Calculated properties

## a-InGaZnO4 at a low density of 4.75 g/cm³, In atom (with a share of the trapped electrons; neighbours O at 2.01, 2.19 and 2.31 Å; nearest metal In at 2.72 Å; 2.7 Å from the defect) at interstitial H (charge -1; as a hydroxyl; nearest metals Zn at 2.6 Å, Zn at 2.6 Å, In at 2.7 Å, Ga at 2.8 Å and Ga at 3.1 Å)
LAK ΔSCF on r2SCAN geometries results
remark: not checked against measurements; a learned potential made the glass; metals trap two of the electrons, and in HSE06 such forms are almost never as stable as charge +1; without the cell's charged background, about 0.2 eV higher per unit of positive charge
In 3d core-level binding energy shift relative to the In average in the defect-free film: 0.00 eV